Computed values

Calculations on TlAlSiO4 (space group R3c) with r2SCAN yield a density of 4.42 g/cm³, an energy above competing phases of 13 meV/atom and a cohesive energy of 5.80 eV/atom.